Simulation summary

| Compound | Space group | Method | Enthalpy of formation [eV atom⁻¹] |
|---|---|---|---|
| Ga2Zr | Cmmm | r2SCAN | -0.62 |